CsSrSi2NH6F22 (space group P1) by r2SCAN -> ρ 2.72 g cm⁻³, signed distance to the hull of all other phases (positive above) 15 meV atom⁻¹, cohesive energy per atom 3.84 eV per atom
Fe3Al4Ge (space group P4/nmm) by r2SCAN -> ρ 5.76 g cm⁻³, signed distance to the hull of all other phases (positive above) 72 meV atom⁻¹, cohesive energy per atom 4.18 eV per atom, DOS at the Fermi level 0.07 per eV per atom
VMnRuAl (space group F-43m) by r2SCAN -> ρ 7.50 g cm⁻³, signed distance to the hull of all other phases (positive above) 86 meV atom⁻¹, cohesive energy per atom 4.90 eV per atom, DOS at the Fermi level 0.54 per eV per atom
Ag2ZrGa (space group Fm-3m) by r2SCAN -> ρ 8.75 g cm⁻³, signed distance to the hull of all other phases (positive above) 260 meV atom⁻¹, cohesive energy per atom 3.67 eV per atom, DOS at the Fermi level 0.33 per eV per atom